amorphous SiO<sub>2</sub> with 4.1 OH groups/nm², O atom (in C4H10OSi; bonded to C and Si; accepting an H bond from O) of the adsorbed product of the step O-H* + O-Si(nPr)(OMe)2* → (O)2Si(nPr)(OMe)* + MeOH (earlier: Si(nPr)(OMe)3 binds at O-H and loses OMe as MeOH), coverage 0.69 per nm²
functional: HSE06 ΔSCF on r2SCAN+rVV10 geometries
remark: its lab check passed, but had no case like this; one small patch, and a learned potential made the glass; the surface is metastable, as it has a lower form; the product may have lower forms
E<sub>B</sub>(O 1s) (adsorbate-free surface E<sub>vac</sub> = 0, calibrated to one experimental line): 538.45 eV
oxygen 1s core-electron binding energy shift (ΔCEBE) from the same level in the substrate: 0.28 eV

clean amorphous Al<sub>2</sub>O<sub>3</sub> surface, surface O atom (bonded to H and 2 Al; level with the adsorbate-free surface's top heavy atom) beside reacted H2S (split into SH (on Al) and H (on O)), coverage 0.90 per nm²
functional: HSE06 ΔSCF on r2SCAN+rVV10 geometries
remark: its lab check passed, but had no case like this; one small patch, and a learned potential made the glass; other products may be lower
E<sub>B</sub>(O 1s) (adsorbate-free surface E<sub>vac</sub> = 0, calibrated to one experimental line): 538.86 eV
oxygen 1s core-electron binding energy shift (ΔCEBE) from the same level in the substrate: 2.04 eV

hydroxylated (-111) face of monoclinic-phase HfO<sub>2</sub> bearing 2.3 terminal and 2.3 bridging OH groups per square nanometer, O atom (in Br2HHfO; bonded to H and Hf) of the adsorbed product of the step O-HfBr3* + H2O → O-HfBr2(OH)* + HBr (earlier: HfBr4 binds at O-H and loses Br as HBr), coverage 0.76 per nm²
functional: HSE06 ΔSCF on r2SCAN+rVV10 geometries
remark: its lab check passed, but had no case like this; the product may have lower forms
E<sub>B</sub>(O 1s) (adsorbate-free surface E<sub>vac</sub> = 0, calibrated to one experimental line): 536.60 eV
oxygen 1s core-electron binding energy shift (ΔCEBE) from the same level in the substrate: 1.41 eV